compound, space group, case, observed, theory, result
3R-tungsten(IV) sulfide, -, -, "smallest direct gap = 2.06 eV (3R, 77 K, A exciton transition energy, exciton binding not added)", r2SCAN+D3(BJ), calculated min. direct gap 1.972 eV
HgGaAlSeTe3, P1, -, -, HSE, calculated min. direct gap 1.847 eV
Mg4GeSe5, No. 87, "under biaxial strain of +1.5% in the (001) plane, other dimensions fixed", -, HSE, calculated min. direct gap 1.780 eV
CdHg2In3Sb3O3, No. 8, -, -, B3PW91, calculated min. direct gap 1.165 eV
pyrite-type magnesium difluoride, -, -, MgF2 (P42/mnm): band gap = 12.0 eV, GGA-PBEsol, calculated min. direct gap 6.846 eV
sodium nitrite, No. 44, -, "optical gap = 3.14 eV (single crystal, 298 K, approximate, optical absorption edge)", r²SCAN, calculated min. direct gap 2.997 eV
Sr2Ca2SbBiO, No. 107, uniaxial [001] strain of -2%, -, rev-vdW-DF2, calculated min. direct gap 0.815 eV
Ti2Sn3S7Se3, No. 156, uniaxial [11-20] strain of +1.5%, -, HSE06+D3(BJ), calculated min. direct gap 0.863 eV; elastic strain energy 2.305 meV per atom; uniaxial tensile stress (negative in compression) 2.201 GPa